BaLaHOF2 (space group P4/nmm) by r2SCAN+rVV10 -> formation energy with respect to competing phases 37 meV per atom
AgBa₁₁Lu₂₃O₄₈Sr (space group P1) by r²SCAN -> formation energy with respect to competing phases 59 meV per atom
B₃BeNaO₆ (space group C222₁) by r²SCAN -> formation energy with respect to competing phases 73 meV per atom
2H-tungsten ditelluride by r2SCAN+rVV10 (remark: with spin-orbit coupling) -> formation energy with respect to competing phases 45 meV per atom
BaF₅KPb (space group P3m1) by r2SCAN+U (remark: with spin-orbit coupling) -> formation energy with respect to competing phases 53 meV per atom
AsCaCr₄LiMg₄O₂₄Si₅ (space group I4̄c2) by r2SCAN+U -> formation energy with respect to competing phases 50 meV per atom
KPbBiTeO6 (space group P21) by r²SCAN -> formation energy with respect to competing phases 14 meV per atom
As₂Ru₂Sr (space group I4/mmm) by r²SCAN -> formation energy with respect to competing phases -117 meV per atom, density of states at the Fermi level 0.33 per eV per atom
Br₂Cl₄KPbRbSn (space group P1̄) by r2SCAN+rVV10 -> formation energy with respect to competing phases 42 meV per atom
C₈Hf₁₄MgN₈Sc (space group Pm) by r²SCAN -> formation energy with respect to competing phases 23 meV per atom, density of states at the Fermi level 0.15 per eV per atom
AuC₂V₃ (space group P3̄m1) by r²SCAN (remark: with spin-orbit coupling) -> formation energy with respect to competing phases 33 meV per atom
Ni2Cu2Zn3Ge (space group P4/mmm) by r2SCAN+rVV10 -> formation energy with respect to competing phases 43 meV per atom, density of states at the Fermi level 0.34 per eV per atom